Calculated properties

Compound; Space group; Method; Remark; Excess enthalpy over a mechanical mixture of P4/mmm MgScNO and P4/mmm MgScNS [meV atom⁻¹]
Mg2Sc2N2SO; I4/mmm; HISS; doubtful: the cell and its end members may not have kept one structure; 56.34